Formula; Space group; System; Theory; Onset of strong absorption (10 per μm) [eV]; Reflectance at 589 nm [%]; Refractive index at 589 nm; Extinction coefficient at 589 nm; Refractive index at 193 nm; Extinction coefficient at 193 nm; experiment
SeO2; P42/mbc, no. 135; -3.6% uniaxial strain along [100], other dimensions held; r2SCAN+D3(BJ); 4.350; 13.76; 2.179; 0.000; 2.015; 1.299; unstrained SeO2 (P42/mbc): refractive index 1.76 (at 589 nm)
chalcopyrite CuAlS2; -; +2% biaxial strain in the (110) plane; HSE06; 4.083; 17.78; 2.458; 0.000; 2.355; 0.934; unstrained CuAlS2 (chalcopyrite, I-42d): refractive index 2.4